Computed values

At the PBEsol+DMFT level, an Al_{Ga} center in D03 Fe₃Ga (1 out of 8) shows a largest long-lived d-shell local moment in the paramagnetic state of 2.363 μ_B and a maximum instantaneous local moment of a d shell of 2.640 μ_B.

According to PBEsol+DMFT, CuAl2-type FeGe₂ has a largest long-lived d-shell local moment in the paramagnetic state of 0.784 μ_B and a maximum instantaneous local moment of a d shell of 1.823 μ_B.